Calculated properties

With HSE06, we obtain for Ca₅B₃O₉F (Cm, no. 8) a calculated minimum vertical gap between the valence and conduction bands of 6.04 eV.
With PBEsol, we obtain for Cs₂Sr₂C₃O₉ (I2₁3, no. 199) a ρ of 4.13 g/cm³.